Simulation summary

Calculations on rhombohedral AgO3Pa in R-3c, no. 167 with r2SCAN yield a theoretical density of 8.67 g cm⁻³, a decomposition energy (negative if stable) of 10 meV/atom and an atomisation energy per atom of 6.28 eV atom⁻¹.
With r2SCAN+rVV10, we obtain for cubic STcTe in F-43m, no. 216 a theoretical density of 6.69 g cm⁻³, an atomisation energy per atom of 4.65 eV atom⁻¹ and a DOS at E_F of 0.026 per eV per atom.
Calculations on monoclinic rhenium triiodide (ReI3) in P2_1/m, no. 11 with r2SCAN+rVV10 yield a theoretical density of 6.42 g cm⁻³, a decomposition energy (negative if stable) of -50 meV/atom and an atomisation energy per atom of 3.16 eV atom⁻¹. Experimentally, ReI3 (phase not stated) has a density of 6.37 g/cm³.
Calculations on Al2Si34C35O in Fmm2 with r2SCAN yield a theoretical density of 3.21 g cm⁻³, a decomposition energy (negative if stable) of 26 meV/atom and an atomisation energy per atom of 6.39 eV atom⁻¹.
Calculations on monoclinic O24Ti11Zr in Cm, no. 8 with r2SCAN yield a theoretical density of 3.81 g cm⁻³, a decomposition energy (negative if stable) of 14 meV/atom and an atomisation energy per atom of 6.83 eV atom⁻¹.
Calculations on CmHf6N9 in R-3 with r2SCAN yield a theoretical density of 10.56 g cm⁻³, a decomposition energy (negative if stable) of 54 meV/atom and an atomisation energy per atom of 7.12 eV atom⁻¹.
Calculations on monoclinic ordered Ga0.2Al0.8P in P2_1, no. 4 with r2SCAN yield a theoretical density of 2.69 g cm⁻³, a decomposition energy (negative if stable) of 8 meV/atom and an atomisation energy per atom of 4.11 eV atom⁻¹.
Calculations on hexagonal CuPt in P6_3/mmc, no. 194 with revTPSS yield a theoretical density of 16.05 g cm⁻³ and a DOS at E_F of 0.41 per eV per atom. When CuPt (hongshiite, R-3m) is measured, the density is 15.63 g/cm³.
With r2SCAN+U+rVV10, we obtain for tetragonal Ag2CuO4 in I4_1/a, no. 88 a theoretical density of 7.10 g cm⁻³ and a decomposition energy (negative if stable) of 78 meV/atom.
With r2SCAN, we obtain for orthorhombic Ba5O2Sb2 in Pbam, no. 55 a theoretical density of 5.31 g cm⁻³ and an atomisation energy per atom of 4.33 eV atom⁻¹.
Calculations on rhombohedral BaHf2N4Y in R-3m, no. 166 with r2SCAN yield a theoretical density of 9.31 g cm⁻³, a decomposition energy (negative if stable) of 36 meV/atom, an atomisation energy per atom of 6.50 eV atom⁻¹ and a DOS at E_F of 0.18 per eV per atom.
Calculations on Ta12Nb12In7C12 in R3m with r2SCAN yield a theoretical density of 10.87 g cm⁻³, a decomposition energy (negative if stable) of 10 meV/atom, an atomisation energy per atom of 7.08 eV atom⁻¹ and a DOS at E_F of 0.35 per eV per atom.
With r2SCAN, we obtain for lambda-neodymium orthoborate a theoretical density of 5.74 g cm⁻³ and a decomposition energy (negative if stable) of -82 meV/atom.
Calculations on Zr3ON3 in I-43m with r2SCAN yield a theoretical density of 5.72 g cm⁻³, a decomposition energy (negative if stable) of 106 meV/atom, an atomisation energy per atom of 7.07 eV atom⁻¹ and a DOS at E_F of 0.17 per eV per atom.
Calculations on Hf15NbGe16 in Cm with LDA yield a theoretical density of 11.83 g cm⁻³, a decomposition energy (negative if stable) of 25 meV/atom and a DOS at E_F of 0.27 per eV per atom.
With r2SCAN, we obtain for triclinic CuP15 in P-1, no. 2 a theoretical density of 2.56 g cm⁻³ and an atomisation energy per atom of 3.45 eV atom⁻¹.
Calculations on orthorhombic K2O3V in Cmce, no. 64 with r2SCAN yield a theoretical density of 2.83 g cm⁻³, a decomposition energy (negative if stable) of 39 meV/atom and an atomisation energy per atom of 4.79 eV atom⁻¹.
With r2SCAN, we obtain for orthorhombic GeO3Tl2 in Cmce, no. 64 a theoretical density of 7.73 g cm⁻³, a decomposition energy (negative if stable) of 28 meV/atom and an atomisation energy per atom of 4.07 eV atom⁻¹.
Calculations on rhombohedral Be14Cu6Sc6Zn3 in R-3m, no. 166 with r2SCAN yield a theoretical density of 4.55 g cm⁻³, a decomposition energy (negative if stable) of 12 meV/atom, an atomisation energy per atom of 3.87 eV atom⁻¹ and a DOS at E_F of 0.32 per eV per atom.
Calculations on rhombohedral Co7Sn4Zr4 in R3m, no. 160 with r2SCAN yield a theoretical density of 8.62 g cm⁻³, a decomposition energy (negative if stable) of 9 meV/atom, an atomisation energy per atom of 4.99 eV atom⁻¹ and a DOS at E_F of 0.30 per eV per atom.
Calculations on trigonal GeTeY in P-3m1, no. 164 with r2SCAN+rVV10 yield a theoretical density of 5.58 g cm⁻³, an atomisation energy per atom of 4.61 eV atom⁻¹ and a DOS at E_F of 0.191 per eV per atom.
With r2SCAN, we obtain for hexagonal Co3PdPt2 in P6_3/mcm, no. 193 a theoretical density of 13.96 g cm⁻³, a decomposition energy (negative if stable) of 119 meV/atom, an atomisation energy per atom of 4.94 eV atom⁻¹ and a DOS at E_F of 0.93 per eV per atom.
With r2SCAN, we obtain for orthorhombic BaLaPd2 in Pmmn, no. 59 a theoretical density of 7.16 g cm⁻³, a decomposition energy (negative if stable) of 9 meV/atom, an atomisation energy per atom of 4.25 eV atom⁻¹ and a DOS at E_F of 0.73 per eV per atom.
Calculations on orthorhombic Mo3NaSe3 in Pnma, no. 62 with r2SCAN+rVV10 yield a theoretical density of 5.95 g cm⁻³, a decomposition energy (negative if stable) of 21 meV/atom and an atomisation energy per atom of 4.61 eV atom⁻¹.